r²SCAN+rVV10 gives Sc-substituted rutile TiO₂ (8-f.u. supercell, 2 Sc_Ti, 1 oxygen vacancy) (most stable configuration found, (101)-oriented film pseudomorphic on SnO₂, P1 symmetry) (remark: not checked against measurements) a Sc-site ECoN of 5.9, a maximum displacement of scandium atoms from their ideal sites of 0.13 Å and a maximum displacement of oxygen atoms from their ideal sites of 0.17 Å. r²SCAN+rVV10 gives Pca2₁ Hf₀.₅Zr₀.₅O₂ with 6.25% Sc on cation sites, compensated by vacancies on 1.56% of O sites (-3% biaxial strain relative to the polar phase's (111) plane, lowest-energy orientation for this phase, one Hf₁₅Zr₁₅Sc₂O₆₃ SQS cell) an effective coordination of Sc atoms of 6.3, an average length of bonds to Sc of 2.114 Å, an effective coordination of Hf atoms of 6.7, an average length of bonds to Hf of 2.107 Å, an effective coordination of Zr atoms of 6.7 and an average length of bonds to Zr of 2.120 Å. r²SCAN+rVV10 predicts that polar orthorhombic (Pca21) HfO2 with Sc on 6.25% of the cation sites and compensating vacancies on 1.56% of the O sites ((001) film at -2% biaxial strain, one quasi-random Hf30Sc2O63 cell) has an effective coordination of Sc atoms of 6.3, an average length of bonds to Sc of 2.117 Å, an effective coordination of Hf atoms of 6.7, an average length of bonds to Hf of 2.112 Å, an effective coordination of O atoms of 3.4 and an average length of bonds to O of 2.111 Å. r²SCAN+rVV10 predicts that anatase TiO2 with 2 Sc for Ti and 1 Mo for Ti in 8 formula units (lowest arrangement found, stress-free, space group Cm) (remark: not checked against measurements) has a Sc-site ECoN of 5.9, a maximum displacement of scandium atoms from their ideal sites of 0.08 Å, a mean Mo–X distance (X = bonded atom) of 1.896 Å, a shortest Mo bond length of 1.850 Å, a Mo-site ECoN of 5.8 and a maximum displacement of molybdenum atoms from their ideal sites of 0.03 Å. r²SCAN+rVV10 gives Pca2₁ ZrO₂ with 6.25% Sc on cation sites, compensated by vacancies on 1.56% of O sites (-1% biaxial strain relative to the polar phase's (111) plane, lowest-energy orientation for this phase, one Zr₃₀Sc₂O₆₃ SQS cell) an effective coordination of Sc atoms of 6.3, an average length of bonds to Sc of 2.132 Å, an effective coordination of Zr atoms of 6.7, an average length of bonds to Zr of 2.137 Å, an effective coordination of O atoms of 3.4 and an average length of bonds to O of 2.135 Å. r²SCAN+rVV10 predicts that tetragonal (P42/nmc) Hf0.5Zr0.5O2 with Sc on 6.25% of the cation sites and F on 3.12% of the anion sites (stress-free, one quasi-random Hf15Zr15Sc2O62F2 cell) has an effective coordination of Sc atoms of 6.1, an average length of bonds to Sc of 2.115 Å, an effective coordination of Hf atoms of 6.4, an average length of bonds to Hf of 2.130 Å, an effective coordination of Zr atoms of 6.8 and an average length of bonds to Zr of 2.156 Å. r²SCAN+rVV10 predicts that polar orthorhombic (Pca21) ZrO₂ with Sc on 3.12% of the cation sites and F on 1.56% of the anion sites (fully relaxed, single Zr₃₁ScO₆₃F SQS) has an effective coordination of Sc atoms of 6.9, an average length of bonds to Sc of 2.148 Å, an effective coordination of Zr atoms of 6.7, an average length of bonds to Zr of 2.146 Å, an effective coordination of O atoms of 3.4 and an average length of bonds to O of 2.144 Å.